First-principles data

## oxygen vacancy with incorporated nitrogen near the interface of amorphous HfO2 on amorphous SiO2, model 2, 1.0 Å into the amorphous HfO2 from interface 1
TASK results
remark: one site in one model; the same calculation in HSE06 missed its lab check
+2/0 CTL referenced to the VBM of amorphous HfO2: 1.24 eV
0/-1 CTL referenced to the VBM of amorphous HfO2: 1.29 eV